| compound | space group | functional | mean C Bader volume [Å^3] | mean H Bader volume [Å^3] | mean O Bader volume [Å^3] | mean N Bader volume [Å^3] |
|---|---|---|---|---|---|---|
| C9H13NO3 | P-1 | r2SCAN+rVV10 | 7.3 | 5.7 | 16.7 | 10.6 |